At the PBEsol level, the band of the skeletal bend at CH bonded to two C and Ru (mixed with the antisymmetric Ru-C stretch of CH bonded to two C and Ru; the lower in wavenumber of 2 such; 2 modes per cell) at the reacting site before the step O-Ru(C5H5)* + HCOOH → O-Ru(O2CH)* + CpH (earlier: RuCp2 binds at O-H and loses Cp as CpH) on (101)-oriented alpha-cristobalite SiO2 with 4.9 Q3 Si-OH surface sites per nm² (cell area 1.6 nm²) (remark: not checked against measurements; rough, from few k-points) shows an IIR per cell (in-plane, x + y) of 0.9 km/mol.